Calculated properties

GW (G0W0 from PBEsol) gives ScIn$_2$GaN$_4$ in No. 156 a calculated direct band gap of 1.403 eV.
HSE predicts that SnPtS$_2$Se$_2$ in No. 6 has a calculated direct band gap of 1.037 eV.
HSE06@PBE gives a sheet of MoS$_2$ (+1.2% biaxial strain in its plane) a calculated direct band gap of 2.017 eV.
PBE0 gives Na$_3$V$_6$N$_{11}$ in No. 100 a calculated direct band gap of 2.782 eV.
rSCAN gives Li$_2$SnWS$_6$ in No. 146 a calculated direct band gap of 0.773 eV.
GGA-PBE predicts that Zn$_2$SSe in No. 156 (at 3 GPa) has a calculated direct band gap of 1.490 eV.
HSE predicts that Zn$_5$S$_4$Se in No. 119 has a calculated direct band gap of 3.162 eV.
GGA-PBEsol gives GeSi$_5$N$_8$ in No. 6 (+0.8% biaxial strain in the (001) plane) a calculated direct band gap of 4.061 eV.